[HSE06 on r²SCAN+rVV10 geometries] Mg:ZrO₂ in the antipolar Pbca phase, 3.12 cation% Mg, with compensating V_O on 1.56% of O sites, +2% biaxial strain relative to the polar phase's (001) plane, lowest-energy orientation for this phase, one Zr₃₁MgO₆₃ SQS cell (remark: not checked against measurements): HOMO energy relative to the polar Pca2_1 film, anion-aligned = -0.09 eV, conduction band edge relative to that of the polar Pca21 film, with levels aligned at the anions = 0.04 eV